Simulation summary

Within DFT-PBE, Si3GePb2 (space group F222) is found to have an enthalpy of formation of 0.41 eV per atom.
Within LAK, CoAl (space group Pm-3m) (on the lattice of RuAl) (remark: doubtful) is found to have a spin polarization around the Fermi energy of -36.87 %.
TiSi6C7 (space group R3m) (-0.75% uniaxial strain along [0001]) was studied in PET-OMat-S (machine-learned potential), where its strain energy Es equals 0.862 meV/atom and its uniaxial stress σ (positive in tension) equals -3.404 GPa.
Pb2SnTiO6 (space group P4mm) (+2.4% uniaxial strain parallel to [110]) was studied in PET-MAD-S 1.6 (machine-learned potential), where its strain energy Es equals 4.128 meV/atom and its uniaxial stress σ (positive in tension) equals 4.124 GPa.
Mg2Cd3Zn3O8 (space group P3m1) (-1.2% uniaxial strain parallel to [0001]) was studied in PBE0@PBE, where its calculated direct gap Eg,dir equals 2.396 eV.
TiN (titanium nitride) (space group I4/mmm) was studied in DFT-PBE, where its net magnetization equals 0.08 μB/atom.
Within DFT-r2SCAN, ZrMoN2 (space group P-3m1) (remark: doubtful: it includes the strain energy of another functional's geometry) is found to have an enthalpy of formation of -0.97 eV per atom.
CoNiO2 (space group P2/m) (+2.4% isotropic strain within the (001) plane) was studied in DFT (LDA), where its mean atomic volume equals 8.7 Å³/atom.
Within SevenNet-l3i5 (machine-learned potential), In4P2AsBi (space group R3m) is found to have an enthalpy of formation of -0.11 eV per atom.
Co6Pd (space group C2/m) ((001) plane strained biaxially by +2.4%, remaining dimensions unchanged) was studied in PET-OMat-S (machine-learned potential), where its strain energy Es equals 16.48 meV/atom and its average in-plane stress (tensile positive) equals 9.093 GPa.
Within HSE06@PBE, LiNbO3 (lithium niobate) (space group C2/m) (uniaxial [010] strain of +1.6%, laterally clamped) is found to have a calculated band-gap energy of 5.59 eV. As measured, unstrained LiNbO3 (R3c) has a band gap of 4.0 eV (approximate value).
Within DFT-PBE, Au2SnBi (space group P-6m2) (remark: doubtful: it includes the strain energy of another functional's geometry) is found to have an enthalpy of formation of -0.09 eV per atom.